DFT results

- B6Mg2Ni21 in No. 225: r2SCAN (remark: the magnetic order is undecided) maximum atomic magnetic moment μ_max 0.62 μ_B, magnetisation μ0M 0.00 T, abs(P(EF)) 0.00 %, min(E_non-FM) − EFM -2 meV per magnetic atom
- Fe11O17 in No. 15: r2SCAN+U maximum atomic magnetic moment μ_max 3.89 μ_B, magnetisation μ0M 0.00 T, min(E_non-FM) − EFM -224 meV per magnetic atom
- NaCa2Mn2(AsO4)3 in I41/acd: r2SCAN+U (remark: the magnetic order is undecided) maximum atomic magnetic moment μ_max 4.24 μ_B, magnetisation μ0M 0.00 T, min(E_non-FM) − EFM -2 meV per magnetic atom
- AcInLa4Ni2Pd2 in No. 47: r2SCAN (remark: the magnetic order is undecided) maximum atomic magnetic moment μ_max 0.06 μ_B, magnetisation μ0M 0.01 T, abs(P(EF)) 7 %
- Mg6VMn3Fe5H30 in P1: r2SCAN maximum atomic magnetic moment μ_max 3.87 μ_B, min(E_non-FM) − EFM -79 meV per magnetic atom
- MnO7Te2 in No. 147: r2SCAN+U+rVV10 maximum atomic magnetic moment μ_max 2.58 μ_B, magnetisation μ0M 0.00 T, min(E_non-FM) − EFM -5 meV per magnetic atom
- La3MnSi5 in No. 74: r2SCAN maximum atomic magnetic moment μ_max 3.49 μ_B, magnetisation μ0M 0.00 T, abs(P(EF)) 0.00 %, min(E_non-FM) − EFM -13 meV per magnetic atom
- CoNb2OsSn2 in No. 122: r2SCAN (remark: the magnetic order is undecided) maximum atomic magnetic moment μ_max 0.68 μ_B, magnetisation μ0M 0.07 T, abs(P(EF)) 36 %, min(E_non-FM) − EFM 1 meV per magnetic atom